Calculated properties

Calculations on ordered Sn$_{0.5}$Ge$_{0.5}$S$_2$ (#82) with LDA (remark: doubtful: it relaxed to a cell whose proportions differ from the given one's by over 8%) yield a directionally averaged hole effective mass (harmonic mean) of 0.467 m₀, a VRH shear modulus G of 14.55 GPa, an isotropic Young's modulus in the Voigt–Reuss–Hill (VRH) scheme of 36.48 GPa, a second-order elastic constant C$_{11}$ of 40.67 GPa and a second-order elastic constant C$_{12}$ of 5.00 GPa.